Computed values

We ran r2SCAN meta-GGA on monoclinic CaS3O10 (space group P21/c) and found that its formation energy is -1.7 eV/atom.

When monoclinic NaTl3Se4 (space group P2/c) is calculated with r²SCAN+rVV10, the formation energy is -0.5 eV/atom.

We ran r2SCAN meta-GGA on tetragonal Pt5PbSi (space group P4/mmm) and found that its formation energy is -0.4 eV/atom.

We ran r²SCAN+rVV10 on trigonal CuSn2Sb3 (space group P3m1) and found that its formation energy is 0.1 eV/atom.